hydroxyl-covered monoclinic HfO2(-111) with OH densities of 2.3 nm⁻² (terminal) and 2.3 nm⁻² (bridging), Cl atom (bonded to Hf of the surface) of intact adsorbed SiMe2Cl2, adsorbed at an areal density of 0.76/nm²
functional: HSE06 ΔSCF on r2SCAN+rVV10 geometries
remark: its lab check passed, but had no case like this; partly dissociated, with a bond stretched by over 18%; at best metastable, as a reacted form is lower
Cl 2p3/2 binding energy (referenced to the vacuum level of the adsorbate-free surface, calibrated to one measured line): 203.16 eV